DFT results

| crystal | case | theory | Al-Cl Wiberg bond order (new bond) |
|---|---|---|---|
| second intermediate along the pathway by which HCl breaks the Al–Sb bond of Al(OH)<sub>2</sub>(H<sub>2</sub>O)-SbH<sub>2</sub> (a cluster representing AlSb) in water | 3 further explicit waters, etchant at 1 mol/L, its parts already together, a path on which the metal first binds the new group; at this point: with the bond broken and a new group other than water on the metal | ωB97M-V/SMD//B3LYP-D4 | 0.64 |